Simulation summary

compound, space group, system, theory, remark, "hole trapping cross-section at 300 K, direct multiphonon mechanism, trap charge -2 before capture [cm²]"
β-Ga2O3, C2/m, "Na on Ga's site, on the Ga site with 6 O neighbours at a mean 2.00 Å, net spin 1 μB at charge -1 and 0 μB at charge -2", HISS + one-dimensional multiphonon theory with HSE06 coupling, "the host also self-traps holes; from an extrapolated curve; near or past the s-wave limit, so it only shows fast capture; such values missed their lab check badly, and real capture can be far faster", 3.8e-14